Computed values

| compound | space group | system | functional | result |
|---|---|---|---|---|
| α-Al2O3 | R-3c | vanadium (V, which isn't a vacancy) on Al's site, charge +1, spin 1/2, about C1 symmetry | PBEsol on HSE06 geometries | total spin population on the Al atoms 0.02 electrons; total spin population on the O atoms 0.06 electrons; total spin population on the V atoms 0.93 electrons |
| wurtzite AlN | - | C_N–C_N pair, -1 charge state, S = 1/2, symmetry close to Cs | HSE06 | total spin population on the Al atoms 0.14 electrons; total spin population on the C atoms 0.74 electrons; total spin population on the N atoms 0.11 electrons |